First-principles data

With r2SCAN, we obtain for tetragonal barium peroxide (remark: doubtful) a minimum first-shell coordination distance d_min of Ba of 2.683 Å.